Computed values

Compound	Symmetry	Case	Functional	Remark	CBM effective mass [m0]
Mg2Al2Se3Te2	P-3m1	sheet, 1 layer	r2SCAN+D4	-	0.27
Sc3Ag3TeSe5	P31m	-	r2SCAN	-	0.63
Al5As4P	I-4	-	r2SCAN+rVV10	doubtful	0.31
LaTeO4F	C2/m	-	r2SCAN	-	0.92
MgZnAg4Si2S8	Amm2	-	PBEsol	-	0.20
Ga3TeSeS	Cm	-	LDA	-	0.13
half-Heusler TaCoSn	F-43m	-	TASK	-	1.15
Mg2ZnCdTeSe3	Cm	-	r2SCAN	-	0.15
K2MnCl4Br2	I4/mmm	-	vdW-DF2	-	0.76
Cu3Sc3SiSe8	P-4	-	PBEsol	-	0.50
Li-Zr-Pt-Ga compound LiZrPtGa	F-43m	-	r2SCAN	-	1.73
LiH3S2	C2/m	-	SG4	-	0.53